DFT results

According to HSE06 ΔSCF, an N atom (bonded to 2 Si at 1.74 to 1.75 Å and 1 Ga at 1.92 Å; 3.0 Å from the defect's centre; 1.1 Å into the amorphous Si3N4 from the interface at the Ga face (0001) of GaN) at an N vacancy (charge 0; spin moment 1 μB; 1.4 Å into the GaN from the interface at the Ga face (0001) of GaN) in a stack of Si$_{3}$N$_{4}$/GaN (polar faces) (remark: atoms' shifts narrowly missed their lab check; one small model of the interface; the mean of any spin-split line) has a N 1s core-level shift (CLS) referenced to the same atom in the defect-free cell of -0.07 eV. At the r²SCAN+rVV10 level, polar o-ZrO$_{2}$ co-doped with cation-site Gd (3.12%) and anion-site F (1.56%) (fully relaxed, one Zr$_{31}$GdO$_{63}$F special quasirandom structure (SQS), single-domain, x_1 along the long axis and x_3 along P, with P referenced to fluorite) (remark: not checked against measurements) shows a piezoelectric tensor component e$_{33}$ of -1.65 C/m², a piezoelectric tensor component e$_{31}$ of -1.65 C/m², a piezoelectric tensor component e$_{32}$ of -1.88 C/m², a piezoelectric tensor component e$_{15}$ of -0.25 C/m² and a piezoelectric tensor component e$_{24}$ of 0.73 C/m². At the PBE0-D3(BJ)//ωB97X-D3(BJ) level, gaseous SiH2F (name: fluorosilyl radical) shows an IE_ad of 8.20 eV. According to DFT-HSE06, potassium at the silicon position (K$_{\mathrm{Si}}$) in 4H-CSi (site 2a, first shell 4 × C at 1.88 Å on average, μ$_{i}$ = μ$_{i}$(elemental)) (remark: not checked against measurements) has a formation energy with the Fermi level at midgap of 10.04 eV, a favored charge state for the Fermi level at the gap center of -1 e, an energy of formation for net charge +1 with the electron chemical potential at the VBM of 8.91 eV, an energy of formation for net charge 0 with the electron chemical potential at the VBM of 10.07 eV, an energy of formation for net charge -1 with the electron chemical potential at the VBM of 11.61 eV and an energy of formation for net charge -2 with the electron chemical potential at the VBM of 13.73 eV.